First-principles data

LaWMoSi2C in Pmmm by r²SCAN → field gradient Vzz (La) -14.2 ×10²¹ V/m², field gradient's asymmetry (La) 0.05, quadrupole coupling size (La) 70.5 MHz, highest NQR line (La) 15.1 MHz, field gradient Vzz (W) 40.5 ×10²¹ V/m², field gradient's asymmetry (W) 0.71
Ga2SeS2 in Cc by r²SCAN → field gradient Vzz (Se) -34.5 ×10²¹ V/m², field gradient's asymmetry (Se) 0.41
FeClF in P42/mmc by r2SCAN+U → field gradient Vzz (F) 10.5 ×10²¹ V/m², field gradient's asymmetry (F) 0.01
MgTaB4 in P6/mmm by r²SCAN → field gradient Vzz (Mg) 0.33 ×10²¹ V/m², field gradient's asymmetry (Mg) 0.00, quadrupole coupling size (Mg) 1.57 MHz, highest NQR line (Mg) 0.470 MHz, field gradient Vzz (Ta) 7.90 ×10²¹ V/m², field gradient's asymmetry (Ta) 0.00
Co2(TeO3)F2 in Pnma by r2SCAN+U → field gradient Vzz (Co) 9.44 ×10²¹ V/m², field gradient's asymmetry (Co) 0.46, quadrupole coupling size (Co) 95.9 MHz, highest NQR line (Co) 20.1 MHz, field gradient Vzz (Te) -47.9 ×10²¹ V/m², field gradient's asymmetry (Te) 0.03
FeRhF6 (iron rhodium fluoride) in R-3 by r2SCAN+U → field gradient Vzz (Fe) -0.88 ×10²¹ V/m², field gradient's asymmetry (Fe) 0.00, field gradient Vzz (Rh) 0.107 ×10²¹ V/m², field gradient's asymmetry (Rh) 0.00, field gradient Vzz (F) 16.4 ×10²¹ V/m², field gradient's asymmetry (F) 0.28
CaCrF5 in P21/c by r2SCAN+U → field gradient Vzz (Ca) -2.24 ×10²¹ V/m², field gradient's asymmetry (Ca) 0.99, quadrupole coupling size (Ca) 2.21 MHz, highest NQR line (Ca) 0.425 MHz, field gradient Vzz (Cr) 4.96 ×10²¹ V/m², field gradient's asymmetry (Cr) 0.10
Ag3NbBr2Cl6 in C2/m by r2SCAN+rVV10 → field gradient Vzz (Nb) -3.13 ×10²¹ V/m², field gradient's asymmetry (Nb) 0.20, quadrupole coupling size (Nb) 24.2 MHz, highest NQR line (Nb) 4.03 MHz, field gradient Vzz (Br) -20.6 ×10²¹ V/m², field gradient's asymmetry (Br) 0.71
Sc3CoGa3Sn2 intermetallic in P-62m by r²SCAN → field gradient Vzz (Sc) -0.74 ×10²¹ V/m², field gradient's asymmetry (Sc) 0.42, quadrupole coupling size (Sc) 3.93 MHz, highest NQR line (Sc) 0.826 MHz, field gradient Vzz (Co) 4.35 ×10²¹ V/m², field gradient's asymmetry (Co) 0.00
SrNiO3 (strontium nickel oxide) in P63mc by r2SCAN+U → field gradient Vzz (Sr) 6.85 ×10²¹ V/m², field gradient's asymmetry (Sr) 0.00, quadrupole coupling size (Sr) 50.5 MHz, highest NQR line (Sr) 8.42 MHz, field gradient Vzz (Ni) 1.62 ×10²¹ V/m², field gradient's asymmetry (Ni) 0.00
NiRhZn2 in P4/mmm by r²SCAN → field gradient Vzz (Zn) 2.83 ×10²¹ V/m², field gradient's asymmetry (Zn) 0.74, quadrupole coupling size (Zn) 8.36 MHz, highest NQR line (Zn) 2.31 MHz
K4NaNp3O8 (potassium sodium neptunium oxide) in R-3m by r2SCAN+U → field gradient Vzz (Na) 0.87 ×10²¹ V/m², field gradient's asymmetry (Na) 0.00, quadrupole coupling size (Na) 2.20 MHz, highest NQR line (Na) 1.10 MHz